Simulation summary

Task: estimate the DFT-PBEsol result for a (10-11)-oriented surface of mercury arsenide HgAs2 in P-3m1 (5.6-Å-thick slab).
Answer: surface formation energy 0.39 J/m²

Q: What does r2SCAN+D3(BJ) give for a (110)-oriented surface of intermetallic TaCuZn2 in P4mm (7.9-Å-thick slab)?
A: The surface formation energy is 2.29 J/m².

Q: What does r2SCAN+rVV10 give for a (101)-oriented surface of barium copper bismuth oxide Ba2Cu3BiO6 in P4/mmm (3.7-Å-thick slab)?
A: The surface formation energy is 1.06 J/m².

Task: estimate the DFT-r2SCAN result for a (001)-oriented surface of scheelite-type scandium orthovanadate (5.3-Å-thick slab).
Answer: surface formation energy 0.66 J/m²

Task: estimate the MACE-MPA-0 (machine-learned potential) result for the (110) surface of Ti2Mo6Al in C2/m (8.3 Å film).
Answer: surface formation energy 2.79 J/m²

Task: estimate the r2SCAN+rVV10 result for the (11-20) surface of GaPbIO6 in P312 (5.2 Å film).
Answer: surface formation energy 1.05 J/m²

Task: estimate the MACE-MPA-0 (machine-learned potential) result for a (110)-oriented surface of intermetallic Zr3Co2Ga4 in C2/m (14.9-Å-thick slab).
Answer: surface formation energy 1.79 J/m²

Task: estimate the DFT (LDA) result for a (100)-oriented surface of Ta2InSe2S2 in Imm2 (8.5-Å-thick slab) (remark: doubtful: it includes the strain energy of another functional's geometry).
Answer: surface formation energy 1.20 J/m²

Q: What does DFT-HSE06 give for a (100)-oriented surface of GaB2As2Sb in Imm2 (5.3-Å-thick slab) (remark: doubtful: it includes the strain energy of another functional's geometry)?
A: The surface formation energy is 0.81 J/m².

Task: estimate the PET-MAD-S 1.6 (machine-learned potential) result for a (10-11)-oriented surface of zirconium titanium antimonide ZrTi6Sb6 in P6/mmm (12.9-Å-thick slab).
Answer: surface formation energy 1.13 J/m²

Task: estimate the r2SCAN+rVV10 result for a (11-20)-oriented surface of ZrNbCGe in P-3m1 (4.9-Å-thick slab) (remark: doubtful: it includes the strain energy of another functional's geometry).
Answer: surface formation energy 2.43 J/m²

Q: What does vdW-DF3-opt1 give for a (100)-oriented surface of hafnium copper germanide HfCuGe2 in P4/nmm (9.4-Å-thick slab) (remark: doubtful: it includes the strain energy of another functional's geometry)?
A: The surface formation energy is 1.92 J/m².

Task: estimate the r2SCAN+D3(BJ) result for a (001)-oriented surface of calcium vanadium nitride Ca3VN3 in Cmcm (10.0-Å-thick slab).
Answer: surface formation energy 1.15 J/m²

Q: What does DFT-PBEsol give for a (010)-oriented surface of intermetallic Ba4SrAu in P2_1/m (12.5-Å-thick slab)?
A: The surface formation energy is 0.38 J/m².

Task: estimate the r2SCAN+SOC result for a (110)-oriented surface of TiNbCN in I4_1md (6.1-Å-thick slab) (remark: doubtful: it includes the strain energy of another functional's geometry).
Answer: surface formation energy 3.13 J/m²

Task: estimate the vdW-DF-cx result for a (100)-oriented surface of intermetallic NbW2Mo4 in Fmmm (7.9-Å-thick slab) (remark: doubtful: it includes the strain energy of another functional's geometry).
Answer: surface formation energy 3.98 J/m²